Relaxed structures from a DFT study of an ordered alloy with Au on 1 of 16 Mo sites in Mo (Im-3m); neutral Mo15Au cell of symmetry Pm-3m, in tension along [100]

They can include metastable forms, forms that only their symmetry keeps from distorting, and reference structures, such as a clean host or a free molecule. Many lattices were held, and may come from another functional.

The crystal with its guest (Mo15Au), relaxed in r2SCAN with the lattice free:
{"group": "Pm-3m", "cell": {"a": 6.318}, "sites": [["Au", "1a", 0, 0, 0], ["Mo", "1b", 0.5, 0.5, 0.5], ["Mo", "3c", 0, 0.5, 0.5], ["Mo", "3d", 0, 0, 0.5], ["Mo", "8g", 0.2549, 0.2549, 0.2549]]}

The crystal with its guest (Mo15Au), relaxed in r2SCAN with its tensile strain held at 1% and its other strains free:
{"group": "P4/mmm", "cell": {"a": 6.299, "c": 6.381}, "sites": [["Au", "1a", 0, 0, 0], ["Mo", "1b", 0, 0, 0.5], ["Mo", "1c", 0.5, 0.5, 0], ["Mo", "1d", 0.5, 0.5, 0.5], ["Mo", "2e", 0, 0.5, 0.5], ["Mo", "2f", 0, 0.5, 0], ["Mo", "8r", 0.2548, 0.2548, 0.2553]]}

The crystal with its guest (Mo15Au), relaxed in r2SCAN with its tensile strain held at 2.5% and its other strains free:
{"group": "P4/mmm", "cell": {"a": 6.27, "c": 6.476}, "sites": [["Au", "1a", 0, 0, 0], ["Mo", "1b", 0, 0, 0.5], ["Mo", "1c", 0.5, 0.5, 0], ["Mo", "1d", 0.5, 0.5, 0.5], ["Mo", "2e", 0, 0.5, 0.5], ["Mo", "2f", 0, 0.5, 0], ["Mo", "8r", 0.2544, 0.2544, 0.2559]]}

The crystal with its guest (Mo15Au), relaxed in r2SCAN with its tensile strain held at 5% and its other strains free:
{"group": "P4/mmm", "cell": {"a": 6.225, "c": 6.634}, "sites": [["Au", "1a", 0, 0, 0], ["Mo", "1b", 0, 0, 0.5], ["Mo", "1c", 0.5, 0.5, 0], ["Mo", "1d", 0.5, 0.5, 0.5], ["Mo", "2e", 0, 0.5, 0.5], ["Mo", "2f", 0, 0.5, 0], ["Mo", "8r", 0.2537, 0.2537, 0.2571]]}

The crystal with its guest (Mo15Au), relaxed in r2SCAN with its tensile strain held at 7.5% and its other strains free:
{"group": "P4/mmm", "cell": {"a": 6.178, "c": 6.792}, "sites": [["Au", "1a", 0, 0, 0], ["Mo", "1b", 0, 0, 0.5], ["Mo", "1c", 0.5, 0.5, 0], ["Mo", "1d", 0.5, 0.5, 0.5], ["Mo", "2e", 0, 0.5, 0.5], ["Mo", "2f", 0, 0.5, 0], ["Mo", "8r", 0.2529, 0.2529, 0.2583]]}

The crystal with its guest (Mo15Au), relaxed in r2SCAN with its tensile strain held at 10% and its other strains free:
{"group": "P4/mmm", "cell": {"a": 6.129, "c": 6.95}, "sites": [["Au", "1a", 0, 0, 0], ["Mo", "1b", 0, 0, 0.5], ["Mo", "1c", 0.5, 0.5, 0], ["Mo", "1d", 0.5, 0.5, 0.5], ["Mo", "2e", 0, 0.5, 0.5], ["Mo", "2f", 0, 0.5, 0], ["Mo", "8r", 0.2519, 0.2519, 0.2596]]}

The crystal with its guest (Mo15Au), relaxed in r2SCAN with its tensile strain held at 12.5% and its other strains free:
{"group": "P4/mmm", "cell": {"a": 6.07, "c": 7.108}, "sites": [["Au", "1a", 0, 0, 0], ["Mo", "1b", 0, 0, 0.5], ["Mo", "1c", 0.5, 0.5, 0], ["Mo", "1d", 0.5, 0.5, 0.5], ["Mo", "2e", 0, 0.5, 0.5], ["Mo", "2f", 0, 0.5, 0], ["Mo", "8r", 0.2505, 0.2505, 0.2614]]}

The crystal with its guest (Mo15Au), relaxed in r2SCAN with its tensile strain held at 15% and its other strains free:
{"group": "P4/mmm", "cell": {"a": 6.006, "c": 7.266}, "sites": [["Au", "1a", 0, 0, 0], ["Mo", "1b", 0, 0, 0.5], ["Mo", "1c", 0.5, 0.5, 0], ["Mo", "1d", 0.5, 0.5, 0.5], ["Mo", "2e", 0, 0.5, 0.5], ["Mo", "2f", 0, 0.5, 0], ["Mo", "8r", 0.2495, 0.2495, 0.2628]]}

The crystal with its guest (Mo15Au), relaxed in r2SCAN with its tensile strain held at 11.25% and its other strains free:
{"group": "P4/mmm", "cell": {"a": 6.101, "c": 7.029}, "sites": [["Au", "1a", 0, 0, 0], ["Mo", "1b", 0, 0, 0.5], ["Mo", "1c", 0.5, 0.5, 0], ["Mo", "1d", 0.5, 0.5, 0.5], ["Mo", "2e", 0, 0.5, 0.5], ["Mo", "2f", 0, 0.5, 0], ["Mo", "8r", 0.2512, 0.2512, 0.2605]]}

The crystal with its guest (Mo15Au), relaxed in PBEsol with the lattice free:
{"group": "Pm-3m", "cell": {"a": 6.277}, "sites": [["Au", "1a", 0, 0, 0], ["Mo", "1b", 0.5, 0.5, 0.5], ["Mo", "3c", 0, 0.5, 0.5], ["Mo", "3d", 0, 0, 0.5], ["Mo", "8g", 0.255, 0.255, 0.255]]}

The crystal with its guest (Mo15Au), relaxed in PBEsol with its tensile strain held at 1% and its other strains free:
{"group": "P4/mmm", "cell": {"a": 6.257, "c": 6.34}, "sites": [["Au", "1a", 0, 0, 0], ["Mo", "1b", 0, 0, 0.5], ["Mo", "1c", 0.5, 0.5, 0], ["Mo", "1d", 0.5, 0.5, 0.5], ["Mo", "2e", 0, 0.5, 0.5], ["Mo", "2f", 0, 0.5, 0], ["Mo", "8r", 0.2548, 0.2548, 0.2555]]}

The crystal with its guest (Mo15Au), relaxed in PBEsol with its tensile strain held at 2.5% and its other strains free:
{"group": "P4/mmm", "cell": {"a": 6.228, "c": 6.434}, "sites": [["Au", "1a", 0, 0, 0], ["Mo", "1b", 0, 0, 0.5], ["Mo", "1c", 0.5, 0.5, 0], ["Mo", "1d", 0.5, 0.5, 0.5], ["Mo", "2e", 0, 0.5, 0.5], ["Mo", "2f", 0, 0.5, 0], ["Mo", "8r", 0.2545, 0.2545, 0.2561]]}

The crystal with its guest (Mo15Au), relaxed in PBEsol with its tensile strain held at 5% and its other strains free:
{"group": "P4/mmm", "cell": {"a": 6.181, "c": 6.591}, "sites": [["Au", "1a", 0, 0, 0], ["Mo", "1b", 0, 0, 0.5], ["Mo", "1c", 0.5, 0.5, 0], ["Mo", "1d", 0.5, 0.5, 0.5], ["Mo", "2e", 0, 0.5, 0.5], ["Mo", "2f", 0, 0.5, 0], ["Mo", "8r", 0.2538, 0.2538, 0.2572]]}

The crystal with its guest (Mo15Au), relaxed in PBEsol with its tensile strain held at 7.5% and its other strains free:
{"group": "P4/mmm", "cell": {"a": 6.132, "c": 6.748}, "sites": [["Au", "1a", 0, 0, 0], ["Mo", "1b", 0, 0, 0.5], ["Mo", "1c", 0.5, 0.5, 0], ["Mo", "1d", 0.5, 0.5, 0.5], ["Mo", "2e", 0, 0.5, 0.5], ["Mo", "2f", 0, 0.5, 0], ["Mo", "8r", 0.2529, 0.2529, 0.2585]]}

The crystal with its guest (Mo15Au), relaxed in PBEsol with its tensile strain held at 10% and its other strains free:
{"group": "P4/mmm", "cell": {"a": 6.08, "c": 6.905}, "sites": [["Au", "1a", 0, 0, 0], ["Mo", "1b", 0, 0, 0.5], ["Mo", "1c", 0.5, 0.5, 0], ["Mo", "1d", 0.5, 0.5, 0.5], ["Mo", "2e", 0, 0.5, 0.5], ["Mo", "2f", 0, 0.5, 0], ["Mo", "8r", 0.2517, 0.2517, 0.2599]]}

The crystal with its guest (Mo15Au), relaxed in PBEsol with its tensile strain held at 12.5% and its other strains free:
{"group": "P4/mmm", "cell": {"a": 6.019, "c": 7.062}, "sites": [["Au", "1a", 0, 0, 0], ["Mo", "1b", 0, 0, 0.5], ["Mo", "1c", 0.5, 0.5, 0], ["Mo", "1d", 0.5, 0.5, 0.5], ["Mo", "2e", 0, 0.5, 0.5], ["Mo", "2f", 0, 0.5, 0], ["Mo", "8r", 0.2504, 0.2504, 0.2615]]}

The crystal with its guest (Mo15Au), relaxed in PBEsol with its tensile strain held at 15% and its other strains free:
{"group": "P4/mmm", "cell": {"a": 5.954, "c": 7.218}, "sites": [["Au", "1a", 0, 0, 0], ["Mo", "1b", 0, 0, 0.5], ["Mo", "1c", 0.5, 0.5, 0], ["Mo", "1d", 0.5, 0.5, 0.5], ["Mo", "2e", 0, 0.5, 0.5], ["Mo", "2f", 0, 0.5, 0], ["Mo", "8r", 0.2497, 0.2497, 0.2621]]}

The crystal with its guest (Mo15Au), relaxed in PBEsol with its tensile strain held at 8.75% and its other strains free:
{"group": "P4/mmm", "cell": {"a": 6.106, "c": 6.826}, "sites": [["Au", "1a", 0, 0, 0], ["Mo", "1b", 0, 0, 0.5], ["Mo", "1c", 0.5, 0.5, 0], ["Mo", "1d", 0.5, 0.5, 0.5], ["Mo", "2e", 0, 0.5, 0.5], ["Mo", "2f", 0, 0.5, 0], ["Mo", "8r", 0.2524, 0.2524, 0.2592]]}

The crystal with its guest (Mo15Au), relaxed in PBEsol with its tensile strain held at 11.19% and its other strains free:
{"group": "P4/mmm", "cell": {"a": 6.052, "c": 6.979}, "sites": [["Au", "1a", 0, 0, 0], ["Mo", "1b", 0, 0, 0.5], ["Mo", "1c", 0.5, 0.5, 0], ["Mo", "1d", 0.5, 0.5, 0.5], ["Mo", "2e", 0, 0.5, 0.5], ["Mo", "2f", 0, 0.5, 0], ["Mo", "8r", 0.2511, 0.2511, 0.2607]]}

The crystal with its guest (Mo15Au), relaxed in RPBE with the lattice free:
{"group": "Pm-3m", "cell": {"a": 6.371}, "sites": [["Au", "1a", 0, 0, 0], ["Mo", "1b", 0.5, 0.5, 0.5], ["Mo", "3c", 0, 0.5, 0.5], ["Mo", "3d", 0, 0, 0.5], ["Mo", "8g", 0.2551, 0.2551, 0.2551]]}

The crystal with its guest (Mo15Au), relaxed in RPBE with its tensile strain held at 1% and its other strains free:
{"group": "P4/mmm", "cell": {"a": 6.351, "c": 6.434}, "sites": [["Au", "1a", 0, 0, 0], ["Mo", "1b", 0, 0, 0.5], ["Mo", "1c", 0.5, 0.5, 0], ["Mo", "1d", 0.5, 0.5, 0.5], ["Mo", "2e", 0, 0.5, 0.5], ["Mo", "2f", 0, 0.5, 0], ["Mo", "8r", 0.2549, 0.2549, 0.2555]]}

The crystal with its guest (Mo15Au), relaxed in RPBE with its tensile strain held at 2.5% and its other strains free:
{"group": "P4/mmm", "cell": {"a": 6.322, "c": 6.53}, "sites": [["Au", "1a", 0, 0, 0], ["Mo", "1b", 0, 0, 0.5], ["Mo", "1c", 0.5, 0.5, 0], ["Mo", "1d", 0.5, 0.5, 0.5], ["Mo", "2e", 0, 0.5, 0.5], ["Mo", "2f", 0, 0.5, 0], ["Mo", "8r", 0.2546, 0.2546, 0.2562]]}

The crystal with its guest (Mo15Au), relaxed in RPBE with its tensile strain held at 5% and its other strains free:
{"group": "P4/mmm", "cell": {"a": 6.275, "c": 6.689}, "sites": [["Au", "1a", 0, 0, 0], ["Mo", "1b", 0, 0, 0.5], ["Mo", "1c", 0.5, 0.5, 0], ["Mo", "1d", 0.5, 0.5, 0.5], ["Mo", "2e", 0, 0.5, 0.5], ["Mo", "2f", 0, 0.5, 0], ["Mo", "8r", 0.2539, 0.2539, 0.2575]]}

The crystal with its guest (Mo15Au), relaxed in RPBE with its tensile strain held at 7.5% and its other strains free:
{"group": "P4/mmm", "cell": {"a": 6.227, "c": 6.848}, "sites": [["Au", "1a", 0, 0, 0], ["Mo", "1b", 0, 0, 0.5], ["Mo", "1c", 0.5, 0.5, 0], ["Mo", "1d", 0.5, 0.5, 0.5], ["Mo", "2e", 0, 0.5, 0.5], ["Mo", "2f", 0, 0.5, 0], ["Mo", "8r", 0.253, 0.253, 0.2588]]}

The crystal with its guest (Mo15Au), relaxed in RPBE with its tensile strain held at 10% and its other strains free:
{"group": "P4/mmm", "cell": {"a": 6.175, "c": 7.008}, "sites": [["Au", "1a", 0, 0, 0], ["Mo", "1b", 0, 0, 0.5], ["Mo", "1c", 0.5, 0.5, 0], ["Mo", "1d", 0.5, 0.5, 0.5], ["Mo", "2e", 0, 0.5, 0.5], ["Mo", "2f", 0, 0.5, 0], ["Mo", "8r", 0.2519, 0.2519, 0.2602]]}

The crystal with its guest (Mo15Au), relaxed in RPBE with its tensile strain held at 12.5% and its other strains free:
{"group": "P4/mmm", "cell": {"a": 6.115, "c": 7.167}, "sites": [["Au", "1a", 0, 0, 0], ["Mo", "1b", 0, 0, 0.5], ["Mo", "1c", 0.5, 0.5, 0], ["Mo", "1d", 0.5, 0.5, 0.5], ["Mo", "2e", 0, 0.5, 0.5], ["Mo", "2f", 0, 0.5, 0], ["Mo", "8r", 0.2505, 0.2505, 0.2622]]}

The crystal with its guest (Mo15Au), relaxed in RPBE with its tensile strain held at 15% and its other strains free:
{"group": "P4/mmm", "cell": {"a": 6.05, "c": 7.326}, "sites": [["Au", "1a", 0, 0, 0], ["Mo", "1b", 0, 0, 0.5], ["Mo", "1c", 0.5, 0.5, 0], ["Mo", "1d", 0.5, 0.5, 0.5], ["Mo", "2e", 0, 0.5, 0.5], ["Mo", "2f", 0, 0.5, 0], ["Mo", "8r", 0.2497, 0.2497, 0.2633]]}

The crystal with its guest (Mo15Au), relaxed in RPBE with its tensile strain held at 11.25% and its other strains free:
{"group": "P4/mmm", "cell": {"a": 6.146, "c": 7.087}, "sites": [["Au", "1a", 0, 0, 0], ["Mo", "1b", 0, 0, 0.5], ["Mo", "1c", 0.5, 0.5, 0], ["Mo", "1d", 0.5, 0.5, 0.5], ["Mo", "2e", 0, 0.5, 0.5], ["Mo", "2f", 0, 0.5, 0], ["Mo", "8r", 0.2512, 0.2512, 0.2613]]}
